First-principles data

## gaseous TaF5(PMe3)⁻, doublet, anion of: pentafluoro(trimethylphosphine)tantalum
ωB97X-D3(BJ) results
widest F–Ta–P angle: 176 degrees